DFT results

Within rev-vdW-DF2, PF on Ir(111) is found to have a shortest bond from adsorbate P to surface Ir of 2.24 Å and a F-P bond length within the adsorbate of 1.59 Å.